DFT results

| Compound | Symmetry | System | Method | Remark | Result |
|---|---|---|---|---|---|
| CoSi2 | Fm-3m | Si on Co's site paired with one Co vacancy | RPBE | the same calculation in r2SCAN missed its lab check on diffusion in compounds | migration barrier 1.79 eV; activation energy of diffusion, formation plus migration (stoichiometric crystal at 300 °C) 3.21 eV |
| titanium tin carbide MAX phase | P6$_3$/mmc | r2SCAN-relaxed structure | HSE06 + Boltzmann transport with a constant mean free path | the same calculation in r2SCAN missed its lab check; so anisotropic that a polycrystal's value can lie far from the mean | apparent carrier density from the size of the mean Hall coefficient at 295 K 4.36 ×10²² cm⁻³; Hall mobility at 295 K per nm of mean free path 1.09 cm²/(V s) |
| a (001) superlattice of anatase TiO2 and ZrO2 | - | 3 and 1 cation planes in turn, stress-free, space group P21, the ideal anatase cell's axes a ≤ b | DFT-LDA | the same calculation in r2SCAN+rVV10 missed its lab check; the cell is polar, so this may be a frozen ferroelectric's response | soft-mode frequency along a 64 cm-1; soft-mode frequency along b 64 cm-1; soft-mode frequency along c 341 cm-1; soft-mode share of the ionic permittivity along a 0.13; soft-mode share of the ionic permittivity along b 0.13; soft-mode share of the ionic permittivity along c 0.30 |
| bare Mo(110) surface | - | Cl atom (bonded to 3 Mo of the surface) of the adsorbed product of the step HfCl4 → HfCl3* + Cl*, adsorption density 0.89 nm⁻² | PBEsol ΔSCF on r2SCAN+rVV10 geometries | its lab check passed, but had no case like this; the product may have lower forms | core-level Cl 2p3/2 binding energy (from the Fermi level, calibrated to one measured line) 199.46 eV |
| In$_2$O$_3$ in the amorphous state | - | In atom (bonded to 6 O; 3.38 Å from the defect) at an O vacancy holding two H (charge +2; as one H on metal and a hydroxyl; the missing O was bonded to 4 In; nearest metals In at 2.0 Å, In at 2.1 Å, In at 2.7 Å, In at 2.8 Å and In at 3.8 Å) | r2SCAN meta-GGA | such values missed their lab check, which had only other elements; a learned potential made the glass | quadrupole coupling C_Q of ¹¹⁵In -177 MHz; field-gradient asymmetry η 0.14 |
| Sr$_2$N (strontium subnitride) | R$\bar{3}$m | r2SCAN-relaxed structure | HSE06 hybrid DFT | without dispersion, so weakly bound layers or chains may lie too far apart | product ρλ of resistivity and mean free path (constant mean free path, along a) 26.0 ×10⁻¹⁶ Ω m²; product ρλ of resistivity and mean free path (constant mean free path, along c) 364 ×10⁻¹⁶ Ω m²; product ρλ of resistivity and mean free path (constant mean free path, from the conductivity's mean over directions) 37.7 ×10⁻¹⁶ Ω m² |
| bare Si0.5Ge0.5(100), with buckled dimers (p(2×2)) versus amorphous SiO2 with 4.1 OH per nm² | - | initial uptake of BCl3 with no inhibitor, precursor partial pressure 10 Pa | transition-state theory on r2SCAN+rVV10 (no better than guessing on published processes) | this method missed its lab check on sticking probabilities; first steps on ideal surfaces, not a film's selectivity; one patch of a glass that a learned potential made; the limits are for a further step that takes 1 s or no time; the slab has a lower form; this approach missed its lab check on selectivity; uptake on bare SiGe may be too high | lower limit of log10 of the uptake rate on bare SiGe over that on SiO2 (400 °C) -1.7; lower limit of log10 of the uptake rate on bare SiGe over that on SiO2 (500 °C) -3.1; lower limit of log10 of the uptake rate on bare SiGe over that on SiO2 (600 °C) -4.1; upper limit of log10 of the uptake rate on bare SiGe over that on SiO2 (400 °C) 0.5; upper limit of log10 of the uptake rate on bare SiGe over that on SiO2 (500 °C) 0.9; upper limit of log10 of the uptake rate on bare SiGe over that on SiO2 (600 °C) 1.2 |
| gaseous WF4 | - | name: tungsten tetrafluoride | binary-encounter-Bethe (BEB) theory on Hartree-Fock orbitals with an ωB97M-V threshold | not checked against measurements; Hartree-Fock's electronic state may differ from DFT's | electron-impact ionization rate coefficient (Maxwellian electrons, kT = 2 eV) 9.2e-17 m³/s; electron-impact ionization rate coefficient (Maxwellian electrons, kT = 3 eV) 7.3e-16 m³/s; electron-impact ionization rate coefficient (Maxwellian electrons, kT = 5 eV) 5.2e-15 m³/s; electron-impact ionization rate coefficient (Maxwellian electrons, kT = 10 eV) 3.3e-14 m³/s |
| a-SiO$_2$/a-InGaZnO$_4$ stack | - | Ga atom (bonded to 4 O at 1.81 to 1.93 Å; 3.2 Å from the defect's centre; 3.6 Å into the amorphous InGaZnO4 from the interface) at an O vacancy (charge +2; 1.3 Å into the amorphous InGaZnO4 from the interface) in a stack | PBEsol ΔSCF on HSE06 geometries | atoms' shifts narrowly missed their lab check; one small model of the interface; includes a wider rearrangement of the stack; atoms move off their sites | core-level Ga 2p binding-energy shift (relative to the mean line inside the amorphous InGaZnO4 without the defect) 0.36 eV; initial-state part of the Ga 2p shift (relative to the mean line inside the amorphous InGaZnO4 without the defect) 0.37 eV; final-state (screening) part of the Ga 2p shift (relative to the mean line inside the amorphous InGaZnO4 without the defect) -0.01 eV |
| Ta (tantalum metal) | Im$\bar{3}$m | - | PBEsol + non-self-consistent spin-orbit coupling on rescaled r2SCAN geometries | not checked against measurements | bulk ballistic conductance per area at 300 K (along [100]) 1.86 ×10¹⁵ S/m² |
| LuZnSn2 | P4/nmm | r2SCAN structure | HSE06 + Boltzmann transport with a constant mean free path | not checked against measurements | transverse orbital magnetoresistance Δρ/ρ (averaged over three axes, with field times mean free path at 100 T nm) 3.2 %; transverse orbital magnetoresistance Δρ/ρ (averaged over three axes, with field times mean free path at 1000 T nm) 69 %; longitudinal orbital magnetoresistance Δρ/ρ (averaged over three axes, with field times mean free path at 100 T nm) 2.0 %; longitudinal orbital magnetoresistance Δρ/ρ (averaged over three axes, with field times mean free path at 1000 T nm) 38 % |
| OH-terminated SiO$_2$(101) (α-cristobalite, single silanols, 4.9 OH nm⁻²) | - | etch step (*O)3GeF + H2O(g) → (*O)2GeF(OH) + *OH (H2O breaking the Ge-O back bond; Ge in place of the reacting Si atom), A$_{cell}$ = 1.63 nm² | HSE06-D3(BJ)//r2SCAN+rVV10 with a ωB97M-V cluster correction | not checked against measurements | adsorption energy before reaction (negative if bound) -0.67 eV; reaction energy (from the separated reactants to the product) 0.00 eV |